DFT results

WBi2O6 (P321) / r²SCAN / ρ: 8.89 g/cm^3 / energy above the convex hull of competing phases: 59 meV/atom / E_coh per atom: 5.07 eV per atom; vs experiment: WBi2O6 (Pca21): density = 9.5 g/cm³
Re3WSc2 (P63/mmc), (10-12) surface / r²SCAN / vacuum work function: 3.80 eV
Sr6Ge5N2 (Pmmn) / r²SCAN / shear modulus: 34 GPa / E: 83 GPa
CdNi4O5 (P4/nmm) / r²SCAN+U / site magnetic moment (max.): 1.66 μ_B / μ_0M_s: 0.00 T / E(lowest non-FM order) − E(FM): -89 meV per magnetic atom
Nb2MgK2O4F6 (Fmm2) / r²SCAN+rVV10 / calculated bandgap: 2.50 eV
FeSbO4 (P-421m), (210) surface / r²SCAN (remark: may be polar) / surface energy γ: 1.39 J m-2
PtZn3 (P63/mmc) / r²SCAN / atomic volume: 14.0 A^3/atom
AlPtMgLi (F-43m) / r²SCAN / enthalpy of formation: -0.78 eV per atom
Ir6RuLa12 (R-3), (0001) surface / r²SCAN / surface energy γ: 0.70 J m-2
Mg5SeS4 (R-3m) / HSE / calculated minimum direct band gap: 3.92 eV / calculated band-gap energy (incl. SOC): 3.40 eV
AlNb3Zr2GeSi2 (P41) / r²SCAN / energy above the convex hull of competing phases: 3 meV/atom / E_coh per atom: 6.07 eV per atom / N(E_F): 0.21 per eV per atom
Sc2SiO5 (C2/c) / HSE / calculated minimum direct band gap: 6.62 eV / ρ: 3.41 g/cm^3 / energy above the convex hull of competing phases: -7 meV/atom; vs experiment: Sc2SiO5 (monoclinic C2/c): density = 3.52 g/cm³ (single crystal)
AuI (P3221) / r²SCAN / calculated bandgap: 2.76 eV
Pd6Zn2B (Fm-3m), (311) surface / r²SCAN / vacuum work function: 4.71 eV
KGa2Mo2O12As (P-1), non-spin-polarized / r²SCAN+rVV10 / ρ: 4.18 g/cm^3 / E_coh per atom: 5.13 eV per atom
Zn7CdP16 (C2) / r²SCAN+rVV10 / enthalpy of formation: -0.29 eV per atom